DFT results

- trigonal Hf2Zr2S5Se3 (space group P3m1), neutral vacant S site (site 2 of 5), 36-atom host supercell: r2SCAN+D3(BJ) (remark: doubtful: the moment doesn't fit the electron count, so bands are partly filled on this k-mesh) total spin moment per cell 1.754 μ_B, largest atomic spin magnetic moment 0.254 μ_B